Calculated properties

Pd on Hf's site in monoclinic HfO2 (P21/c) was studied in DFT-r2SCAN, where its shortest Pd–O bond length, q = -2 equals 1.97 Å, its magnitude of the Pd displacement from its lattice site for defect charge -2 equals 0.79 Å, its shortest Pd–O bond length, q = -3 equals 2.07 Å, its magnitude of the Pd displacement from its lattice site for defect charge -3 equals 0.80 Å, its shortest Pd–O bond length, q = -4 equals 1.96 Å and its magnitude of the Pd displacement from its lattice site for defect charge -4 equals 1.26 Å.
Interstitial Pd in ZrO2 (P42/nmc) was studied in DFT-HSE06, where its shortest Pd–O bond length, q = +4 equals 1.96 Å, its shortest Pd–O bond length, q = +2 equals 1.95 Å, its shortest Pd–O bond length, q = +1 equals 2.13 Å and its shortest Pd–O bond length, q = 0 equals 2.22 Å.
A Pd-for-La substitution in A-La₂O₃ was studied in DFT-r2SCAN, where its shortest Pd–O bond length, q = +2 equals 1.97 Å, its magnitude of the Pd displacement from its lattice site for defect charge +2 equals 0.86 Å, its shortest Pd–O bond length, q = +1 equals 2.10 Å, its magnitude of the Pd displacement from its lattice site for defect charge +1 equals 0.30 Å, its shortest Pd–O bond length, q = -1 equals 2.01 Å and its magnitude of the Pd displacement from its lattice site for defect charge -1 equals 1.13 Å.
A Pd-for-Si substitution in quartz (SiO₂) (P3₂21, trigonal) was studied in DFT-HSE06, where its shortest Pd–O bond length, q = -2 equals 2.03 Å, its magnitude of the Pd displacement from its lattice site for defect charge -2 equals 0.60 Å, its shortest Pd–O bond length, q = -3 equals 2.06 Å, its magnitude of the Pd displacement from its lattice site for defect charge -3 equals 0.57 Å, its shortest Pd–O bond length, q = -4 equals 2.05 Å and its magnitude of the Pd displacement from its lattice site for defect charge -4 equals 0.92 Å.
Within DFT-r2SCAN, a Pd-for-Sn substitution in rutile SnO₂ (P4₂/mnm, tetragonal) is found to have a shortest Pd–O bond length, q = +1 of 1.98 Å, a magnitude of the Pd displacement from its lattice site for defect charge +1 of 0.00 Å, a shortest Pd–O bond length, q = 0 of 2.01 Å and a magnitude of the Pd displacement from its lattice site for defect charge 0 of 0.00 Å.